formula	case	method	remark	result
amorphous SiO2 with 4.1 OH per nm²	reaction O-H* + Hf(NMe2)4 → O-Hf(NMe2)3* + HNMe2 (Hf(NMe2)4 = tetrakis(dimethylamido)hafnium) at a full inhibitor layer of 1,3-dimethylimidazol-2-ylidene (bound by IMe + H* → C5H9N2*; 0.7 per nm²), 1.45 nm² cell, gas at 10 Pa	transition-state theory on rev-vdW-DF2//r2SCAN+rVV10	not checked against measurements; from a constrained structure, not a true saddle; one patch of a glass that a learned potential made; the slab has a lower form; with estimated vibrations	Arrhenius activation energy of the surface reaction starting from the adsorbed state at 250 °C 0.57 eV; log10 of the first-order rate constant for reaction of the adsorbed species, in s⁻¹, at 250 °C 7.6; common logarithm of the rate coefficient for the reverse process (per second) at 250 °C 0.2; log10 of the reaction probability at 250 °C -4.8
bare Mo(110)	reaction Mo(MeCp)(CO)2(NO) → O* + C8H7MoNO2* (Mo(MeCp)(CO)2(NO) = dicarbonyl(methylcyclopentadienyl)(nitrosyl)molybdenum) at a full inhibitor layer of bis(dimethylamino)dimethylsilane (bound by SiMe2(NMe2)2 → SiC6H17N2* + ½ H2; 2.0 per nm²), 1.54 nm² cell, gas at 10 Pa	transition-state theory on rev-vdW-DF2//r2SCAN+rVV10	not checked against measurements; from a constrained structure, not a true saddle; the inhibitors move aside, over an unknown barrier; the top may be a constrained point on the way into the layer; with estimated vibrations	Arrhenius activation energy of the surface reaction starting from the adsorbed state at 250 °C 0.40 eV; log10 of the first-order rate constant for reaction of the adsorbed species, in s⁻¹, at 250 °C 8.2; log10 of the reaction probability at 250 °C -5.0
clean (110) surface of tungsten	reaction Hf(NMe2)4 → C8H23HfN4* + H* (by C-H scission; Hf(NMe2)4 = tetrakis(dimethylamido)hafnium) at a full inhibitor layer of benzaldehyde (bound by benzaldehyde → C7H5O* + ½ H2; 2.0 per nm²), at a gas pressure of 10 Pa, in a 1.48 nm² simulation cell	transition-state theory on optB88-vdW//r2SCAN+rVV10	not checked against measurements; with estimated vibrations	Arrhenius activation energy of the surface reaction starting from the adsorbed state at 250 °C 0.54 eV; log10 of the first-order rate constant for reaction of the adsorbed species, in s⁻¹, at 250 °C 7.9; common logarithm of the rate coefficient for the reverse process (per second) at 250 °C 3.6; log10 of the reaction probability at 250 °C -5.9
clean (0001) surface of ruthenium	reaction Ru(tmm)(CO)3 → Ru(tmm)(CO)2* + CO* (Ru(tmm)(CO)3 = tricarbonyl(trimethylenemethane)ruthenium) at a full inhibitor layer of butylphosphonic acid (bound by BuPO3H2 → PC4H10O3* + ½ H2; 5.7 per nm²), at a gas pressure of 10 Pa, in a 1.57 nm² simulation cell	transition-state theory on rev-vdW-DF2//r2SCAN+rVV10	not checked against measurements; a structure isn't fully relaxed; a surface atom is drawn up, over an unknown barrier; from a constrained structure, not a true saddle; other bonds change too; the reference layer relaxed to a lower form; with estimated vibrations	Arrhenius activation energy of the surface reaction starting from the adsorbed state at 250 °C 5.88 eV; log10 of the first-order rate constant for reaction of the adsorbed species, in s⁻¹, at 250 °C -44.2; log10 of the reaction probability at 250 °C -58.6
amorphous Al2O3 surface with an OH density of 7.2 nm⁻²	reaction OH* + FC6H4NH2 → C6H5FN* + H2O, at a gas pressure of 10 Pa, in a 1.11 nm² simulation cell	transition-state theory on rev-vdW-DF2//r2SCAN+rVV10	this method missed its lab check on sticking probabilities; one patch of a glass that a learned potential made; the slab has a lower form	Arrhenius activation energy of the surface reaction starting from the adsorbed state at 250 °C 1.38 eV; log10 of the first-order rate constant for reaction of the adsorbed species, in s⁻¹, at 250 °C -0.9; common logarithm of the rate coefficient for the reverse process (per second) at 250 °C 8.5; log10 of the reaction probability at 250 °C -8.1
amorphous Si3N4 with 4.3 NH2 and 4.3 NH per 100 Å² of surface	reaction N-H* + MoO2Cl2 → N-MoO2Cl* + HCl at a full inhibitor layer of HCOOH (bound by HCOOH + NH2* → CHO2* + NH3; 4.3 per nm²), less one molecule per cell,, at a gas pressure of 10 Pa, in a 1.16 nm² simulation cell	transition-state theory on r2SCAN+rVV10	not checked against measurements; its edge-sharing tetrahedra may be unusually reactive; one patch of a glass that a learned potential made; the slab has a lower form; with estimated vibrations	Arrhenius activation energy of the surface reaction starting from the adsorbed state at 400 °C 1.25 eV; log₁₀ of the Arrhenius prefactor for the surface reaction starting from the adsorbed state, in s⁻¹, at 400 °C 13.2; log10 of the first-order rate constant for reaction of the adsorbed species, in s⁻¹, at 400 °C 3.8; common logarithm of the rate coefficient for the reverse process (per second) at 400 °C 7.7; Arrhenius activation energy for desorption of the gaseous product at 400 °C 0.44 eV; log₁₀ of the Arrhenius prefactor for desorption of the gaseous reaction product, in s⁻¹, at 400 °C 14.7
clean TiN(100)	reaction Si(nPr)Cl3 → SiC3H7Cl2* + Cl* (Si(nPr)Cl3 = trichloro(propyl)silane), at a gas pressure of 10 Pa, in a 1.16 nm² simulation cell	transition-state theory on r2SCAN+rVV10	this method missed its lab check on sticking probabilities; its electronic state is in doubt; with estimated vibrations	Arrhenius activation energy of the surface reaction starting from the adsorbed state at 250 °C 1.36 eV; log₁₀ of the Arrhenius prefactor for the surface reaction starting from the adsorbed state, in s⁻¹, at 250 °C 13.0; log10 of the first-order rate constant for reaction of the adsorbed species, in s⁻¹, at 250 °C -0.1; common logarithm of the rate coefficient for the reverse process (per second) at 250 °C -7.4; log10 of the reaction probability at 250 °C -1.4
clean (111) surface of copper	reaction RuO4 → RuO3* + O* at a full inhibitor layer of 1-hexyne (bound by BuCCH → C6H9* + ½ H2; 6.1 per nm²), less one molecule per cell,, at a gas pressure of 10 Pa, in a 1.48 nm² simulation cell	transition-state theory on optB88-vdW//r2SCAN+rVV10	not checked against measurements; from a constrained structure, not a true saddle; with estimated vibrations	Arrhenius activation energy of the surface reaction starting from the adsorbed state at 250 °C 0.50 eV; log10 of the first-order rate constant for reaction of the adsorbed species, in s⁻¹, at 250 °C 8.4; common logarithm of the rate coefficient for the reverse process (per second) at 250 °C 12.5; log10 of the one-way (forward) rate per site in s⁻¹ at 250 °C, with no reverse reaction 4.3